Computed values

Nb2Mo4IrPt [Pmmm]
functional: PET-OMat-S (machine-learned potential)
frequency of the lowest Γ-point optical mode (negative values denote imaginary frequencies): 80.48 cm⁻¹

In3GaS4 [R3m, no. 160]
functional: SG4
m_e*: 0.16 m_0

half-Heusler LiZnAs [F-43m, no. 216], +1% uniaxial strain along [110]
functional: SevenNet-l3i5 (machine-learned potential)
energy difference ΔE with respect to the unstrained lattice: 0.442 meV per atom
longitudinal stress in uniaxial tension (+) or compression (−): 0.798 GPa

Ta3NbGa2B2 [Cm, no. 8]
functional: r²SCAN
density: 11.07 g/cm^3
⟨d_NN⟩: 2.373 Å
a-axis length: 13.87 Å
b lattice parameter: 3.167 Å
c-axis lattice parameter: 5.489 Å
conventional-cell β: 97.59 deg